According to ωB97M-V/SMD//B3LYP-D4 with no outer waters, aqueous [MoO3(C6H5O)]⁻ (tetrahedral, singlet, ligand bound by 1 phenolic O; ligand, in any protonation state: phenolate) has an intrinsic atomic orbital charge on Mo of 1.86 e, an intrinsic atomic orbital charge on the phenolate ligand of -0.48 e and a mean intrinsic atomic orbital charge per oxo ligand of -0.80 e.